the saddle-point configuration for an inward H hop at the Mo(100) surface (H overlayer of 10.1 nm⁻² (8/cell), least-bound adatom between its lowest-energy sites at depth ≤ 2.15 Å and at 2.15–4.3 Å, the rest remaining on the surface) was studied in rev-vdW-DF2, where its H vib. freq. (fixed host, lower of 2 modes ⊥ to path) equals 1358 cm⁻¹ and its vibrational wavenumber of H in the frozen host (upper of two modes normal to the path) equals 2024 cm⁻¹.